First-principles data

* m-HfO2, defect pair of a scandium-on-hafnium substitution and the hydrogen interstitial (Sc_{Hf}–H_{i}), charge +1, spin 1/2, about C1 symmetry, nucleus: O with 3 Hf at 2.05 to 2.13 Å, 2.72 Å from the atom with the most spin: r²SCAN on HSE06 geometries ¹⁷O quadrupolar coupling constant CQ 0.87 MHz, spin-up minus spin-down electron count in the atom's Voronoi cell 0.061 electrons
* alpha-quartz SiO2, bismuth-on-silicon substitution (Bi_{Si}), charge 0, spin 1/2, about C1 symmetry, nucleus: O with 1 Si at 1.62 Å and 1 Bi at 2.11 Å, with the most spin: DD-PBE0 on HSE06 geometries (remark: the sign means little, as η is near 1) ¹⁷O quadrupolar coupling constant CQ -6.05 MHz
* monoclinic ZrO2, defect pair of a niobium-on-zirconium substitution and a vacancy on the oxygen sublattice (Nb_{Zr}–V_{O}), charge +2, spin 1/2, on the O site with 3 Zr at a mean 2.09 Å, about C1 symmetry, nucleus: O with 3 Zr at 2.07 to 2.11 Å, 3.64 Å from the atom with the most spin: r²SCAN on HSE06 geometries ¹⁷O quadrupolar coupling constant CQ -1.12 MHz, spin-up minus spin-down electron count in the atom's Voronoi cell 0.019 electrons
* wurtzite ZnO [P63mc], Cu on Zn's site next to S on O's site, charge +1, spin 1, about Cs symmetry, nucleus: O with 4 Zn at 1.95 to 1.98 Å, 5.39 Å from the atom with the most spin: r²SCAN on HSE06 geometries (remark: another electronic state than HSE06's) ¹⁷O quadrupolar coupling constant CQ -0.56 MHz, spin-up minus spin-down electron count in the atom's Voronoi cell 0.021 electrons
* HfZrO4 [No. 7], defect pair of a magnesium-on-hafnium substitution and a silicon-on-hafnium substitution (Mg_{Hf}–Si_{Hf}), polar orthorhombic phase, Hf and Zr in alternate (001) planes, charge -1, spin 1/2, about C1 symmetry, nucleus: O with 1 Hf at 2.04 Å, 1 Zr at 2.15 Å and 1 O at 2.34 Å, with the most spin: r²SCAN on HSE06 geometries (remark: this charge is never the stable one) ¹⁷O quadrupolar coupling constant CQ -11.2 MHz, spin-up minus spin-down electron count in the atom's Voronoi cell 0.689 electrons
* HfSiO4 [I41/amd], Fe on Hf's site, charge 0, spin 3, about C1 symmetry, nucleus: O with 1 Si at 1.63 Å, 1 Fe at 1.99 Å and 1 Hf at 2.23 Å, 1.99 Å from the atom with the most spin, mean of 2 alike: DD-PBE0 on HSE06 geometries (remark: the ground state is unsure; the sign means little, as η is near 1) ¹⁷O quadrupolar coupling constant CQ 3.32 MHz
* corundum (Al2O3), defect pair of a hafnium-on-aluminum substitution and a zirconium-on-aluminum substitution (Hf_{Al}–Zr_{Al}), charge -1, spin 1/2, about C1 symmetry, nucleus: O with 2 Al at 1.74 to 1.82 Å, 1 Hf at 2.09 Å and 1 Zr at 2.11 Å, 2.11 Å from the atom with the most spin: r²SCAN on HSE06 geometries ¹⁷O quadrupolar coupling constant CQ -2.28 MHz, spin-up minus spin-down electron count in the atom's Voronoi cell 0.050 electrons
* MgO [No. 225], defect pair of a gallium-on-magnesium substitution and the hydrogen interstitial (Ga_{Mg}–H_{i}), charge +1, spin 1/2, about C4v symmetry, nucleus: O with 1 Ga at 1.85 Å and 5 Mg at 2.11 to 2.17 Å, 3.55 Å from the atom with the most spin: r²SCAN on HSE06 geometries (remark: this charge is never the stable one) ¹⁷O quadrupolar coupling constant CQ -2.84 MHz, spin-up minus spin-down electron count in the atom's Voronoi cell 0.004 electrons
* rutile (TiO2), defect pair of a fluorine-on-oxygen substitution and a fluorine-on-oxygen substitution (F_{O}–F_{O}), charge +1, spin 1/2, about C1 symmetry, nucleus: O with 3 Ti at 1.88 to 2.03 Å, 2.03 Å from the atom with the most spin: PBEsol on HSE06 geometries (remark: this charge is never the stable one; the sign means little, as η is near 1) ¹⁷O quadrupolar coupling constant CQ 0.89 MHz